Computed values

| Crystal | Symmetry | Case | Functional | Remark | Result |
|---|---|---|---|---|---|
| Ge3SeTe2 | I4/mmm | - | WC | - | average volume per atom 24.4 Å³ per atom |
| TiPtGe2 | Pmc21 | +3% uniaxial strain along [010], other dimensions held | DFT (PBEsol) | - | mean nearest-neighbour (NN) spacing 2.563 angstrom; shortest Ge nearest-neighbour distance 2.513 angstrom; distance from Ge to its farthest first-shell neighbor 2.893 angstrom |
| Ti2S | P63/mmc | with the lattice vectors of Ti2Se | hybrid DFT (HSE06) | - | DOS within ~0.2 eV of EF 0.518 states/eV per atom; shear modulus (VRH average) 53.82 GPa; Young's modulus (Voigt–Reuss–Hill average) 136.7 GPa; elastic stiffness constant C11 143.2 GPa; elastic stiffness constant C12 91.36 GPa; elastic stiffness constant C13 45.80 GPa |
| Mo4Ir2PtAg | Pmm2 | +2.25% biaxial strain in the (001) plane, other dimensions held | r2SCAN-L | - | theoretical E_gap 0.00 eV |
| NaLiV2S4 | P-3m1 | with the lattice vectors of NaLiTa2S4 | PET-OMAD-S (machine-learned potential) | - | shear modulus (VRH average) 42.65 GPa; Young's modulus (Voigt–Reuss–Hill average) 102.0 GPa; elastic stiffness constant C11 140.7 GPa; elastic stiffness constant C12 29.61 GPa; elastic stiffness constant C13 17.06 GPa; elastic stiffness constant C33 103.3 GPa |
| NaLa2TlSe3S | P1 | - | PET-MAD-S 1.6 (machine-learned potential) | - | average volume per atom 30.0 Å³ per atom |
| Mg2Sc3GaO8 | R-3m | - | DFT (r2SCAN) | - | average electron effective mass 0.41 m_0 |
| NiCu5 | Cmmm | P = 5 GPa | DFT (LDA) | - | DOS within ~0.2 eV of EF 0.366 states/eV per atom |
| Co3GeTe4 | I-42m | FM state | DFT (PBEsol) | - | average volume per atom 23.6 Å³ per atom |
| CrRuIrGa | R3m | - | DFT (PBEsol) | doubtful: the average over energy may be far from the value at the Fermi level itself, and can even change the other way | DOS within ~0.4 eV of EF 0.520 states/eV per atom |
| C6H10Se6 | C2 | P = 6 GPa | DFT (LDA) | - | theoretical minimum direct band gap 0.811 eV |
| C2H7ClN4O5 | P21/c | P = 2 GPa | rVV10 | - | lowest Γ-point phonon frequency excluding acoustic modes (imaginary reported as negative) 63.53 cm-1 |
| IrO2 | Pa-3 | - | hybrid DFT (HSE06) | - | VRH Poisson's ratio 0.313; isotropic aggregate VP 6.451 km/s; transverse sound velocity vt of the polycrystalline aggregate 3.366 km/s; θD from elastic constants 529.2 K |
| C4H4GaI3N2 | P-1 | -0.8% biaxial strain parallel to (001) | HSE12s+SOC | - | theoretical minimum direct band gap 3.183 eV |
| Zr6NO | R-3 | - | DFT (r2SCAN) | - | ΔEf -1.29 eV atom⁻¹ |
| Br3F | Cmc21 | P = 2 GPa | HSE06+D3 | - | average electron effective mass 0.60 m_0 |